Simulation summary

Q: What does r2SCAN on r2SCAN+rVV10 geometries give for the reaction Si-C + NH3 → Si-NH2 + H-C of one molecule with one Si-C bond in amorphous SiOCN with 11 at.% H (Si40O40N18C10H14 model) (at the bond with the lowest TS energy found) (remark: barely checked against measurements; the glass is a bond-switching model; probably about 0.2 eV too low, to judge by coupled cluster on molecules; includes the molecule's move from another atom, where it may react more easily)?
A: The activation barrier (from the molecule's lowest state beside the bond) is 0.58 eV.

Task: estimate the rev-vdW-DF2 result for the band of the Hf-O stretch of OH bonded to Hf (the higher in wavenumber of 2 such; one mode per cell) at the reacting site after the step Hf-O-H* + SiCl4 → Hf-O-SiCl3* + HCl (earlier: HfCl4 binds at O-H and loses Cl as HCl, then H2O replaces the grafted group's Cl with OH, releasing HCl (three times)) on α-cristobalite SiO2(101) with 4.9 single silanols per nm² (1.6 nm² cell) (remark: such values missed their lab check in r2SCAN+rVV10; the product may have lower forms).
Answer: harmonic wavenumber 620 cm-1

Q: What does DFT-r2SCAN give for wurtzite-structure AlN with 8.33% of its cation sites occupied by Lu ((0001)-oriented film at 0% epitaxial strain, biaxial, one Al44Lu4N48 special quasirandom structure, uniform switching through the hexagonal layered (h-BN-type) phase) (remark: not checked against measurements)?
A: The switching barrier is 407.2 meV per formula unit, the energy of the reversed state relative to the start, with the dopants left in place is 0.3 meV per formula unit and the spontaneous polarization (half the charge switched along c) is 128.0 μC/cm².

Task: estimate the HISS result for an O vacancy near the interface of orthorhombic Hf0.5Zr0.5O2(100) on amorphous SiO2 (3.0 Å into the orthorhombic Hf0.5Zr0.5O2 from interface 2, at a site bonded to 2 Hf + 1 Zr, Fermi level at the VBM of orthorhombic Hf0.5Zr0.5O2, against O2 molecules) (remark: one site in one model; not checked against measurements).
Answer: formation energy (charge +2) -3.57 eV and formation energy (charge +1) 1.27 eV

Task: estimate the LAK on r2SCAN geometries result for an In atom (neighbours O at 2.01, 2.03, 2.11 and 2.11 Å; nearest metal Zn at 3.20 Å; 2.57 Å from the defect) at an O vacancy (charge +2; the missing O was bonded to 2 In and 1 Zn; nearest metals Zn at 2.0 Å, In at 2.4 Å, In at 2.6 Å, In at 3.1 Å and Zn at 3.1 Å) in amorphous oxide with a metal composition of In:Ga:Zn = 4:2:3 (remark: such values missed their lab check, which had only other elements; a learned potential made the glass).
Answer: quadrupole coupling C_Q of ¹¹⁵In 320 MHz and field-gradient asymmetry η 0.42

Task: estimate the r2SCAN with HSE06 band edges result for a Cu-on-Zr substitution (Cu_Zr) in triclinic ordered Hf0.5Zr0.5O2 in P-1, triclinic (alloy with ordered site occupancies) (remark: this method missed its lab check on levels).
Answer: zero phonon line (electron capture at charge -1) 3.49 eV, relaxation energy (electron capture at charge -1) 0.99 eV, mean phonon energy (electron capture at charge -1) 49 meV, classical barrier to nonradiative capture (electron capture at charge -1) 1.57 eV and emission width at 300 K (electron capture at charge -1) 0.60 eV

Task: estimate the r2SCAN on HSE06 geometries result for interstitial H in 4H-SiC in P63mc (4H polytype, charge 0, spin 1/2, about C3v symmetry, nucleus: C with 4 Si at 1.88 to 1.89 Å, 2.31 Å from the atom with the most spin, mean of 3 alike) (remark: this charge is never the stable one).
Answer: net spin on the atom (in its Voronoi cell) 0.038 electrons

Task: estimate the dielectric-dependent range-separated hybrid r2SCAN result for Ge substitutional at the Mo site of freestanding single-layer 2H-MoS2 (remark: such values missed their lab check).
Answer: transition level above valence band (+1/0) 0.61 eV, transition level below conduction band (+1/0) 2.14 eV, transition level relative to the vacuum level (+1/0) -6.05 eV, transition level above valence band (0/-1) 1.45 eV, transition level below conduction band (0/-1) 1.30 eV and transition level relative to the vacuum level (0/-1) -5.21 eV

Q: What does harmonic transition-state theory on RPBE//rev-vdW-DF2 give for the reaction CCCCC* → CCC* + C2* on Al-terminated Al3Ti(110)?
A: The log10 of the forward rate constant in s⁻¹ (200 °C) is 2.6, the log10 of the forward rate constant in s⁻¹ (300 °C) is 4.5, the log10 of the forward rate constant in s⁻¹ (400 °C) is 5.9 and the log10 of the backward rate constant in s⁻¹ (300 °C, per site at unit coverages) is -3.1.

Q: What does r2SCAN+rVV10 give for rock salt Al0.67Sc0.33N with Mg on 8.33% of the cation sites and Ti on 8.33% of the cation sites (stress-free, one quasi-random Al24Sc16Ti4Mg4N48 cell)?
A: The mean Bader charge of Al is 2.52 e, the mean Bader charge of Sc is 1.89 e, the mean Bader charge of Mg is 1.71 e, the mean Bader charge of Ti is 2.08 e and the mean Bader charge of N is -2.20 e.

Task: estimate the detailed balance with unit sticking on rev-vdW-DF2 result for N(CH3)3 adspecies on the Al termination of CuAl2(001) (theta phase) (remark: this method missed its lab check on binding energies).
Answer: log10 of the desorption rate constant in s⁻¹ (200 °C) 7.3, log10 of the desorption rate constant in s⁻¹ (300 °C) 8.9 and log10 of the desorption rate constant in s⁻¹ (400 °C) 10.0

Q: What does optB88-vdW//rev-vdW-DF2 give for the reaction Co(CO)2* → Co(CO)* + CO* on Co/Si-terminated CoSi(100) precovered with 8.5 SiCl per nm² (surface cell area 1.17 nm²) (remark: this method puts whole depositions too far uphill; the layer rearranges into a higher form than its reference, and a lower one may exist; the search may have missed a lower arrangement of the layer)?
A: The reaction energy (each species adsorbed separately) is -1.04 eV.

Q: What does PBE0-D3(BJ)//ωB97X-D3(BJ) give for the gas-phase abstraction InF3 + SiH3 → InF2 + SiH3F?
A: The reaction enthalpy at 298 K is -198.0 kJ/mol.

Q: What does DFT-r2SCAN give for an In atom (bonded to 6 O; 3.79 Å from the defect) at an O vacancy (charge 0; the missing O was bonded to 4 In; nearest metals In at 1.6 Å, In at 1.8 Å, In at 2.4 Å, In at 2.5 Å and In at 3.7 Å) in In2O3 in the amorphous phase (remark: such values missed their lab check, which had only other elements; a learned potential made the glass)?
A: The quadrupole coupling C_Q of ¹¹⁵In is 153 MHz and the field-gradient asymmetry η is 0.28.

Q: What does r2SCAN ΔSCF on HSE06 geometries give for an As atom (bonded to 1 H at 1.52 Å, 2 Ga at 2.48 to 2.56 Å and 1 In at 2.67 Å; 1.1 Å into the In0.5Ga0.5As from the interface) in a stack of Al2O3 on (110) In0.5Ga0.5As (remark: atoms' shifts narrowly missed their lab check; one small model of the interface; the alloy is an ordered stand-in)?
A: The core-level As 3d binding-energy shift (relative to the mean line inside the In0.5Ga0.5As) is 0.61 eV.

Q: What does CCSD(T) with measured sublimation enthalpies give for the reaction Ru(Me-amd)2(CO)2(g) → Ru(s) + 1/2 C2H4(g) + 4 HCN(g) + 2 CO(g) + 3 CH4(g) (Me-amd: N,N'-dimethylacetamidinate)?
A: The reaction enthalpy at 298 K is 3.77 eV.

Q: What does HSE06 ΔSCF on r2SCAN+rVV10 geometries give for a C atom (in C9H17N2O3Zr; bonded to H, 2 C and Zr; C-C 1.41 to 1.52 Å, C-Zr 2.50 Å; one of 2 alike) of the adsorbed product of the step O-Zr(C5H5)(NMe2)2* + O3 → O-Zr(NMe2)2(C5H5O3)* (earlier: ZrCp(NMe2)3 binds at O-H and loses NMe2 as HNMe2) on hydroxylated m-ZrO2(-111) at a bridging OH coverage of 4.5 nm⁻² (surface coverage 0.75 nm⁻²) (remark: its lab check passed, but had no case like this; the product may have lower forms)?
A: The core-level C 1s binding energy (from the vacuum level of the adsorbate-free surface, calibrated to one measured line) is 288.55 eV.

Q: What does HSE06 (relaxed in HSE06) give for a single F-for-O substitution in an amorphous oxide with cation composition In:Ga:Zn = 2:2:1 (on a threefold O site with Ga (1.83, 1.99 Å) and In (2.14 Å) neighbors in the defect-free host, Fermi energy at the conduction band edge, with respect to ½F2 and ½O2) (remark: a learned potential made the glass; not checked against measurements; one site in one model)?
A: The formation energy (charge +1) is -0.92 eV and the formation energy (charge -1) is 0.66 eV.

Task: estimate the DD-r2SCAN result for B on Si's site next to a vacancy of Si in diamond cubic Si in Fd-3m (in its lowest form at each charge).
Answer: lowest principal value of the elastic dipole (positive if it expands the crystal) (charge +1, Fermi level at the valence band top) -14.7 eV, middle principal value of the elastic dipole (positive if it expands the crystal) (charge +1, Fermi level at the valence band top) -14.7 eV and highest principal value of the elastic dipole (positive if it expands the crystal) (charge +1, Fermi level at the valence band top) -1.2 eV

Task: estimate the PBE0-D3(BJ)//ωB97X-D3(BJ) result for the gas-phase dissociative ionization e⁻ + MoCl4(OtBu) → MoCl4⁺ + OtBu + 2 e⁻ (remark: not checked against measurements).
Answer: thermochemical threshold energy at 0 K 11.20 eV

Q: What does ωB97X-D3(BJ) give for the gas-phase abstraction Ta((CH3)3CN)(N(CH3)2)3 + H → Ta(CH3C(CH2)(CH3)N)(N(CH3)2)3 + H2?
A: The activation entropy at 298 K and 1 bar (from separated reactants, doublet path) is -79.5 J/(mol K) and the zero-point contribution to the activation enthalpy (from separated reactants, doublet path) is -7.1 kJ/mol.

Q: What does ωB97M-V//ωB97X-D3(BJ) give for the gas-phase dissociation i-C3F7CN → (CF3)2CCN + F (parent molecule: heptafluoroisobutyronitrile) (remark: not checked against measurements)?
A: The bond dissociation energy at 0 K is 4.16 eV.

Q: What does PBE0-D3(BJ)/SMD//B3LYP-D4 give for the aqueous oxidation of the Si-Si bond of Si(SiH3)(CH3)(OH)-SiH3 (a cluster model of silicon with carbon) by H2O2 (3 extra explicit H2O, [etchant] = 1 M, multistep oxidation pathway) (remark: this method missed its lab check; the change with temperature is unreliable)?
A: The log10 of the Eyring rate per bond in s⁻¹ (80 °C, 1 mol/L of etchant) is -4.6.

Task: estimate the r2SCAN+rVV10 on r2SCAN geometries result for an added Cu atom in a-La2Si2O7 (+2 charge state, Fermi level at the middle of the gap, averaged over supercells using the most stable site in each) (remark: not checked against measurements; a learned potential made the glass).
Answer: solution energy (against bulk Cu) 1.27 eV and solution energy (against a free Cu atom) -2.86 eV

Task: estimate the r2SCAN + T-matrix and Boltzmann transport result for an Au-on-In substitution (Au_In) in rhombohedral ZnInGaO4 in R3m, rhombohedral (orientationally averaged, ordered configuration, 1×10²⁰ cm⁻³ defects in the +2 charge state, without scattering by free carriers) (remark: this method missed its lab check on dopants that give free carriers; the defect's scattering is probably a little low; the change in the bonds probably reaches beyond the atoms calculated; the real, disordered material conducts heat much less well).
Answer: lattice thermal conductivity at 200 K 33.9 W/(m K), lattice thermal conductivity at 400 K 15.2 W/(m K) and lattice thermal conductivity at 600 K 9.96 W/(m K)

Q: What does r2SCAN+rVV10 give for a single Ta adatom at a close-packed step on the Mo(110) surface (remark: this method missed its lab check on barriers; the slab's magnetism may be an artefact)?
A: The hopping barrier on the upper terrace is 0.552 eV, the hopping barrier along the step's foot is 0.635 eV, the barrier for descending the step by a hop, from its upper edge is 1.753 eV, the Ehrlich-Schwoebel barrier by a hop (descent saddle less terrace saddle) is 1.646 eV, the barrier for descending the step by exchange, from its upper edge is 0.684 eV and the Ehrlich-Schwoebel barrier by exchange (descent saddle less terrace saddle) is 0.577 eV.

Q: What does DFT-HSE06 give for a Ge-on-P substitution (Ge_P) in InP (remark: not checked against measurements)?
A: The highest stable charge is 0.00 e and the lowest stable charge is -1 e.

Q: What does DFT-HSE06 give for a Ni-on-B substitution (Ni_B) in cubic BP (remark: this method missed its lab check on levels)?
A: The emission width at 300 K (hole capture at charge -1) is 0.24 eV.

Task: estimate the DD-PBE0 on HSE06 geometries result for a Mg-on-Si substitution next to H at an interstitial site (Mg_Si–H_i) in β-Si3N4 (charge state 0, total spin 1/2, point group approx. Cs).
Answer: net spin on all the H atoms 0.00 electrons, net spin on all the Mg atoms 0.00 electrons, net spin on all the N atoms 1.00 electrons and net spin on all the Si atoms 0.01 electrons

Q: What does RPBE give for a Mn-on-Ti substitution (Mn_Ti) in cubic TiC (remark: not checked against measurements)?
A: The isotropic principal value of the elastic dipole (positive if it expands the crystal) is -4.5 eV.

Q: What does ωB97M-V//ωB97X-D3(BJ) give for the gas-phase fragmentation of AsFBr⁺ to F⁺ and neutral AsBr (remark: not checked against measurements)?
A: The dissociation energy at 0 K is 13.11 eV.

Task: estimate the PBE0-D3(BJ) result for the gas-phase reaction BiH2(OEt) → BiH2(OH) + C2H4.
Answer: magnitude of the transition state's imaginary frequency 1135 cm-1, C-H distance in the transition state (breaking bond) 1.649 Å, O-C distance in the transition state (breaking bond) 1.577 Å and O-H distance in the transition state (forming bond) 1.096 Å